[ωB97X-D3(BJ)] gaseous SiF2I2, name: difluorodiiodosilane: Si(center)–F(ligand) distance = 1.582 Å, Si(center)–I(ligand) distance = 2.381 Å, fluorine–silicon–fluorine angle = 107 deg, F–Si–I angle = 109 deg, iodine–silicon–iodine angle = 113 deg
[PBE0-D3(BJ)//ωB97X-D3(BJ)] electron-impact dissociative attachment of RuH₂(CO)₂ gas forming RuH(CO)₂ and H⁻ (remark: not checked against measurements): 0 K thermochemical threshold energy = 2.23 eV
[r2SCAN] amorphous Ga-Zn oxide (Ga:Zn = 1:2), O atom (bonded to 1 Ga and 3 Zn at 1.87 to 2.09 Å), defect-free, quenched sample 2 (remark: such values missed their lab check; a learned potential made the glass): nuclear quadrupole coupling constant C_Q of ¹⁷O = -3.20 MHz, electric-field-gradient (EFG) asymmetry η = 0.50
[transition-state theory on HSE06-D3(BJ)//r2SCAN+rVV10] a-HfO₂ slab with 6.7 surface OH per nm², reaction C4H4N* + H2O → pyrrole + OH* at a full inhibitor layer of pyrrole (bound by pyrrole + OH* → C4H4N* + H2O; 3.3 per nm²), 1.19 nm² cell, gas at 10 Pa (remark: r2SCAN+rVV10 missed its lab check on layers' densities and losses; a higher saddle may lie on the way; one patch of a glass that a learned potential made; the loss may only thin the layer): log10 of the net rate per site in s⁻¹ at 150 °C, for this reaction in the absence of competing ones = 4.5, log10 of the net rate per site in s⁻¹ at 250 °C, for this reaction in the absence of competing ones = 4.0, log10 of the net rate per site in s⁻¹ at 350 °C, for this reaction in the absence of competing ones = 3.5, log10 of the net rate per site in s⁻¹ at 450 °C, for this reaction in the absence of competing ones = 3.1